{"formula": "Ga2In2Y", "sg": "I4/mmm", "xc": "HSE06 hybrid DFT", "energy of formation [eV per atom]": -0.15}
{"formula": "HgAlAsSe", "sg": "R3m", "xc": "PBEsol+D3(BJ)", "energy of formation [eV per atom]": -0.29}